Simulation summary

- α-quartz silicon(IV) oxide, Mg-for-Si substitution neighboring a S-for-O substitution, charge -2, atom: Mg with 3 O at 1.86 to 1.89 Å and 1 S at 2.37 Å, part of the defect: r2SCAN ΔSCF (remark: such values missed their lab check, which had only other elements; the frozen core may make Mg's shifts 10 to 20% too large) Mg 2p core-level binding energy shift relative to substitutional Mg on the Si site in charge state -2 0.32 eV, initial-state Mg 2p binding-energy shift with respect to the Mg_Si defect with charge -2 0.53 eV, core-hole screening contribution to the Mg 2p binding-energy shift with respect to substitutional Mg_Si with charge -2 -0.21 eV